## orthorhombic GeSiO4 (space group Cmmm), under +1.5% shear between [010] and [100]
HSE06@PBE results
calculated band-gap energy: 4.63 eV

## Co2NiSi6 (space group C2/m), C2/m order
GFN1-xTB (tight binding) results
energy per atom referenced to the Immm atomic arrangement: 1.207 meV per atom

## YRu3SnSi (space group P-6m2)
PBE+SOC results
magnetization M: 0.07 Bohr magnetons per atom

## rhombohedral Ga2InP3 (space group R3), P = 4.5 GPa
PBEsol results
calculated Eg^dir: 1.105 eV

## rhombohedral Sn6PAs3 (space group R-3m), P = 2 GPa
PBEsol results
remark: doubtful
mean density of states in a window of roughly ±0.2 eV centred on EF: 0.298 states/eV per atom

## orthorhombic SnGeN2 (space group Ima2), (010) biaxial strain, ε = +1.5%
PBE results
d_max from N to its first coordination shell: 1.939 Å
out-of-plane strain ε⊥ for the (010) orientation: -0.864 %

## TaS2 (tantalum disulphide), 2D form, under an in-plane biaxial strain of +3%
LDA results
remark: without LO-TO splitting
top zone-centre optical mode: 363 cm-1

## monoclinic PdPt2IrSi4 (space group Pm), (001) biaxial strain, ε = +2%
PBE results
V/N: 15.4 Å³ per atom